Computed values

Crystal  Symmetry  Method  Result
CsKMgPb  Ama2  HSE06  calculated Eg^dir 0.437 eV
Ta4Co5  I4/mmm  PET-OMat-S (machine-learned potential)  formation energy -0.18 eV atom⁻¹